PbMgSeTe (space group R3m), (11-20) surface, 4.3 Å film by r2SCAN meta-GGA -> ionization potential 5.43 eV
2H-tin disulfide, antimony-on-tin substitution, site fraction 1/9 by HSE06 hybrid DFT -> calculated gap between filled and empty levels 0.145 eV, largest spin moment on one atom 0.191 μB
trigonal Zn2PI (11-20) surface (space group P3m1), film 6.1 angstroms in thickness by revPBE+D3 -> electron affinity 3.20 eV
IrMoO5 (space group Amm2), neutral Ir vacancy, 28-atom cell, from the pure elements by DFT (PBE) (remark: doubtful: it includes the strain energy of another functional's geometry) -> formation energy 1.49 eV
rhombohedral Cd2SSe (11-20) surface (space group R-3m), film 7.9 angstroms in thickness by DFT (PBE) -> mean distance to the nearest neighbour 2.595 Å, distance between the film's outermost nuclei 6.502 Å, shortest distance between two atoms 2.555 Å
monoclinic TiVSi4 (space group C2/m) by DFT (PBEsol) -> density 4.391 g/cm³, mean distance to the nearest neighbour 2.459 Å, lattice constant a 14.86 Å, lattice constant b 3.453 Å, lattice constant c 7.077 Å, β of the conventional cell 118.4 °
ferroelectric lithium tantalate (11-20) surface (space group R3c), film 7.7 angstroms in thickness by DFT (PBE) -> calculated band gap 3.03 eV [experimental value: bulk LiTaO3 (R3c): band gap = 4.8 eV]
tetragonal Sr16H16Br15Cl (space group I4mm) by r2SCAN meta-GGA -> calculated widest gap near the Fermi level 4.290 eV, calculated gap between filled and empty levels 4.290 eV
rhombohedral BiSbSeTe2 (space group R3m), freestanding sheet, thickness 1 layer by PBE+D3(BJ) (remark: doubtful) -> ionization potential 5.16 eV
Ca2CuO2Cl2 (space group I4/mmm), (100) surface, 7.6 Å film by MACE-MPA-0 (machine-learned potential) -> surface energy 0.61 J/m²
δ1-molybdenum mononitride (11-20) surface, film 5.7 angstroms in thickness by DFT (PBEsol) -> mean distance to the nearest neighbour 2.072 Å, distance between the film's outermost nuclei 4.114 Å, shortest distance between two atoms 2.040 Å
rhombohedral Al4P3As (space group R3m), neutral phosphorus vacancy (site 1 of 3), 32-atom cell, chemical potentials of the pure elements by DFT (PBE) -> formation energy 4.03 eV
In2GaAl3Sb6 (space group Cm) by optB88-vdW -> formation energy -0.20 eV per atom
In2GaB2AlAs6 (space group Cm) by PET-MAD-S 1.6 (machine-learned potential) -> volume 21.0 Å³ per atom
orthorhombic silver copper sulfide (AgCuS) (space group Cmcm), (1 0 0) surface plane, film 3.9 angstroms in thickness by DFT (PBEsol) -> ionization potential 5.39 eV
orthorhombic Al4WTi (space group Fdd2) by revTPSS -> density of states within about 0.4 eV of the Fermi level 0.588 states/eV per atom
tetragonal MoW2 (0 0 1) surface (space group I4/mmm), film 18.9 angstroms in thickness by PW91 -> density of states within about 0.2 eV of the Fermi level 0.794 states/eV per atom
cinnabar mercury telluride (10-10) surface, film 5.5 angstroms in thickness by DFT (PBE) -> ionization potential 4.33 eV [experimental value: HgTe (F-43m): ionisation energy = 5.5 eV (photoelectric threshold)]
monoclinic In2Sc5N7 (space group C2/m), neutral nitrogen vacancy (next to 1 In and 5 Sc), 42-atom simulation cell by r2SCAN meta-GGA -> calculated widest gap near the Fermi level 0.753 eV, calculated gap between filled and empty levels 0.000 eV
monoclinic CuTe2Cl (space group P21/c) by PBE+D3 -> calculated band gap 0.37 eV [experimental value: optical gap = 1.2 eV (single crystal, 298 K, spectral reflectance)]
antiperovskite Sr3SnO (space group Pm-3m), Bi substituting for Sn, 1 in 7 by DFT (PBEsol) -> lattice constant a 5.093 Å, mean distance from the doped site to its 12 nearest neighbours 3.639 Å, change in volume per atom 0.068 %
monoclinic GeSi2N4 (0 1 0) surface (space group P21/m), film 4.5 angstroms in thickness by DFT (PBEsol) -> mean distance to the nearest neighbour 1.700 Å, distance between the film's outermost nuclei 3.673 Å, shortest distance between two atoms 1.615 Å
LiI (space group Fm-3m), (110) surface, 4.2 Å film by DFT-LDA -> electron affinity 2.46 eV [experimental value: LiI (Fm-3m): electron affinity = 1.4 eV]
fcc nickel (1 1 1) surface, film 4.0 angstroms in thickness by DFT-LDA -> density of states within about 0.2 eV of the Fermi level 1.931 states/eV per atom, spin polarisation near the Fermi level -81.86 %, largest spin moment on one atom 0.748 μB
trigonal In2AgKSe2 (space group P-3m1) by SevenNet-0 (machine-learned potential) -> bulk modulus 36 GPa
SmOCl (space group P4/nmm) by HSE06+D3(BJ)-ATM -> net magnetic moment 1.67 μB per atom
monoclinic CuNa2F4 (0 1 0) surface (space group P21/c), film 9.2 angstroms in thickness by DFT (PBEsol) -> electron affinity 4.33 eV
trigonal AlGaNAs (space group P3m1) by SCAN -> density of states within about 0.4 eV of the Fermi level 0.073 states/eV per atom
monoclinic Bi2Sb2Se3Te3 (space group Pm) by HSE06@PBE -> calculated band gap 0.23 eV
AuGa (space group Pnma), (001) surface, 9.5 Å film by DFT (PBEsol) -> work function 4.29 eV
cubic manganese disulfide (MnS2) (space group Pa-3) by DFT-LDA -> net magnetic moment 0.33 μB per atom
trigonal Al2NP (11-20) surface (space group P3m1), film 3.5 angstroms in thickness by DFT (PBE) -> ionization potential 5.69 eV